## MgB9N in R-3m, No. 166, missing Mg atom (VMg), growth conditions giving the lowest defect formation energy
r2SCAN with HSE06 band edges results
remark: further charges may be stable
formation energy with Fermi level at valence band top (charge -1): 1.70 eV
formation energy with Fermi level at valence band top (charge -2): 2.76 eV

## beta-Si3N4 in P6_3/m, No. 176, complex of a Mg-on-Si substitution and an O interstitial (Mg_Si–O_i)
HSE06 results
remark: Mg_Si–O_i(+1) can rearrange into a lower defect; Mg_Si–O_i can rearrange into a lower defect
net spin moment (charge +1): 1 μB

## Y2SiO5 in P21/c, (010) surface, ending in O over Y2O2
r2SCAN results
surface energy: 1.13 J/m²

## AgMgAlF6 in P-31c, No. 163, (0001) face, terminated by a half-occupied layer of Ag, with 3 F beneath
r2SCAN results
surface energy: 0.39 J/m²

## double perovskite Ba2YBiO6 in Fm-3m, No. 225, (110) face, terminated by a half-occupied layer of O, with a half-occupied layer of O and Ba2YBiO2 beneath
r2SCAN results
surface energy: 1.18 J/m²

## rutile MgF2 in P4_2/mnm, No. 136, missing F atom (VF)
HSE06 results
emission width at 300 K (hole capture at charge 0): 0.90 eV

## CaMo0.5Fe0.5O3 in Pnma, random alloy
r2SCAN+U results
formation energy: -2.55 eV per atom

## ZnMn2Te4 in Fd-3m
r2SCAN+rVV10 results
nearest neighbours (Zn–Te): 2.62 Å
nearest neighbours (Mn–Te): 2.79 Å

## LaNiC2 in Amm2, No. 38, (111) face, C-terminated, with C and La beneath and, on the other side, Ni-terminated, with La beneath
r2SCAN results
mean surface energy: 1.16 J/m²
mean tensile surface stress averaged over directions: 0.2 N/m

## bixbyite Y2O3, N interstitial migration, q = -3
HSE06 results
remark: In r2SCAN a form with the displaced host atom further from the guest, or the host further rearranged, lies up to 0.3 eV below the lowest compact form; this method missed its lab check
migration barrier (in all three dimensions): 2.13 eV

## monoclinic ZrO2, complex of a La-on-Zr substitution and a Ti-on-Zr substitution (LaZr–TiZr)
HSE06 results
remark: the host may rearrange around La_Zr–Ti_Zr(+2); the host may rearrange around La_Zr(+2); the host may rearrange around Ti_Zr(+2)
binding energy (positive if they attract) (Fermi level at the host's own trapped hole's level): 0.32 eV

## 4H-SiC, Ge interstitial migration, q = +2
RPA+ on HSE06's orbitals results
remark: this method missed its lab check
migration barrier (within the (0 0 1) plane): 2.06 eV